First-principles data

r2SCAN+rVV10 gives monoclinic (P21/c) HfO2 with La on 6.25% of the cation sites and compensating vacancies on 1.56% of the O sites (clamped to the polar phase's (111) plane at +3% biaxial strain, in its own lowest orientation, one quasi-random Hf30La2O63 cell) a ρ of 10.054 g cm⁻³ and an ω_eff of the polar phonons of 320 cm^-1. r2SCAN+rVV10 gives Sc-doped polar orthorhombic Hf0.25Zr0.75O2 (Pca2₁) with Sc on 6.25% of cation sites and charge-compensating vacancies on 1.56% of O sites (no applied stress, one quasirandom Zr23Hf7Sc2O63 supercell, single-domain homogeneous reversal by way of the T phase (P4_2/nmc)) a V/N_cation at the transition state of 33.66 Å³ and a calculated band gap (at the transition state) of 4.33 eV. PBE0-D3(BJ)/SMD//B3LYP-D4 predicts that B-O bond cleavage in B(OH)F-OSi(OH)3 (a borosilicate glass cluster model) by H3PO4 with H3O⁺ in aqueous solution (3 additional explicit water molecules, 1 M preassociated etchant, alternative associative pathway, not the lowest path found) (remark: this method missed its lab check) has an activation free energy at 25 °C (largest rise from the reactants or any earlier minimum) of 55.5 kJ mol⁻¹. PBEsol at r2SCAN's lattice gives the Be_Ga–N_As complex in cubic GaAs (charge -1, C3v symmetry, local vibrational mode: the 3rd highest of 4) a harmonic wavenumber for a supercell of 64 lattice sites with single-k-point sampling of 376 cm^-1. ωB97M-V/SMD//B3LYP-D4 predicts that Ga–P bond oxidation in Ga(OH)2(H2O)-PH2 (GaP cluster model) by aqueous H2O2 (etchant conc. 1 M, multistep oxidation, 0 extra explicit H2O) (remark: this method missed its lab check; the change with temperature is unreliable; B3LYP-D4 and ωB97M-V disagree, so the saddle may be misplaced; probably too high, as this functional overestimates saddles with a long O-O bond; the metal has fewer neighbors than in many solids, so may react far more easily than its film; the metal may hold too few waters; ωB97M-V's barriers on metals are below measured ones) has an activation free energy at 80 °C (largest rise from the reactants or any earlier minimum) of 107.4 kJ mol⁻¹ and a log10 of the pseudo-first-order Eyring rate constant per bond in s⁻¹ at 80 °C and 1 mol/L etchant of -3.0. RPBE//r2SCAN+rVV10 gives the ligand transfer F* + NbCl5 → Cl* + NbFCl4, which hands Cl to a top Ga atom (originally bonded to 5 F) on GaF3(01-12) at its fivefold site (2.01 nm² cell) (remark: r2SCAN+rVV10 missed its lab check on barriers; a lower path may exist; no saddle was found; the ligand ends on another atom) an intrinsic barrier from the adsorbed state of -0.18 eV. rev-vdW-DF2 predicts that the band of the Ru-C stretch of C bonded to O and Ru (one mode per cell) at the reacting site after the step CoCp(CO)2 → Co(C5H5)(CO)* + CO* on bare Ru(0001) (1.0 nm² cell) (remark: not checked against measurements; the product may have lower forms) has an IR intensity per cell with the field normal to the surface of 1.4 km/mol. DLPNO-CCSD(T)/CBS//B3LYP-D4 plus ωB97M-V/SMD solvation with no outer waters predicts that [Pb(C3H4N2)(H2O)3]²⁺ + C3H4N2 ⇌ [Pb(C3H4N2)2(H2O)2]²⁺ + H2O in water (ligand, in any protonation state: imidazole) (remark: the same calculation in ωB97M-V/SMD missed its lab check; the method's mean absolute error on like measurements is 9.5 log units) has a log₁₀ K_bind (25 °C) of 1.5. HISS + one-dimensional multiphonon theory with HSE06 coupling gives the Al_Ga–Li_Zn complex in InGaZnO4 (space group P2/m, #10) (cation-ordered structure, total magnetic moment 2 μB for q = +1 and 1 μB for q = 0) (remark: the pair isn't bound at some charges; the carrier changes its orbital on the way; from an extrapolated curve; other routes probably dominate; such values missed their lab check badly, and real capture can be far faster) a direct non-radiative multiphonon capture cross-section for electrons at 300 K, defect initially in charge state +1 of 1.8e-23 cm². transition-state theory on ωB97M-V//r2SCAN+rVV10 predicts that the ligand transfer O* + Hacnac → O-H* + acnac* (acnac = 4-iminopent-2-en-2-olate), which hands acnac to a top Ti atom (originally bonded to 5 O) on uncovered (110) surface of TiO2 in the rutile structure (simulation cell with a 1.15 nm² cross-section parallel to the surface) (remark: not checked against measurements; sensitive to the slab's thickness) has a common logarithm of the elementary-step rate constant in s⁻¹ at 150 °C, referenced to the adsorbed state of 4.6, a common logarithm of the elementary-step rate constant in s⁻¹ at 250 °C, referenced to the adsorbed state of 6.2 and a common logarithm of the elementary-step rate constant in s⁻¹ at 350 °C, referenced to the adsorbed state of 7.2. r²SCAN predicts that an O atom (bonded to 2 Ga and 2 Zn; 2.80 Å from the defect) at an O vacancy (charge 0; the missing O was bonded to 2 Ga and 1 Zn; nearest metals Ga at 1.4 Å, Ga at 1.5 Å, Zn at 2.1 Å, Zn at 3.1 Å and Ga at 3.1 Å) in amorphous Ga-Zn oxide (Ga:Zn = 2:1) (remark: such values missed their lab check; a learned potential made the glass; the sign means little, as η is near 1) has a ¹⁷O quadrupole coupling constant (C_Q) of -3.63 MHz and a η (EFG) of 0.95. TASK on r2SCAN+rVV10 geometries predicts that a shorted capacitor of polar (Pca21) HfO2 (111) between Ru(0001) electrodes (6 cation planes thick, hcp Ru strained to fit the film, abrupt single-domain model, polarization counted from cubic fluorite, with 1/2 H added for each outermost cation at its top interface, polarized away from the top interface) (remark: the same calculation in HSE06 missed its lab check) has an EC − EF at the interface that the polarisation points away from of 2.82 eV, an electron SBH at the interface on the head side of the polarization vector of 2.85 eV, a hole Schottky barrier height with polarization pointing away from the interface of 3.00 eV and a p-type Schottky barrier with polarisation pointing towards the interface of 2.96 eV.